First-principles data

Compound & Symmetry & Method & Mean interband ε2 from 800 to 2500 nm \\
\hline
Ga6PtHf & R-3m, no. 166 & DFT-r2SCAN & 30 \\
CuCo2Si2 & P4/mbm, no. 127 & DFT-r2SCAN & 26 \\
Pd4ZrSc2Ge4 & Immm, no. 71 & DFT-r2SCAN & 27 \\
BaNi2Bi2 & C2/m & DFT-r2SCAN & 24 \\